First-principles data

When Zn substituting for La in A-type La2O3 (charge +2, spin 3/2, about C3v symmetry, nucleus: La with 7 O at 2.32 to 2.78 Å, 5.33 Å from the atom with the most spin, mean of 3 alike) is calculated with DD-PBE0 on HSE06 geometries (remark: a lower, rearranged state exists; the ground state is unsure; the isotropic part lacks core polarization), the isotropic HFCC for lanthanum-139 is 1.03 MHz and the b(¹³⁹La) (A∥ = a_iso + 2b) is 0.48 MHz.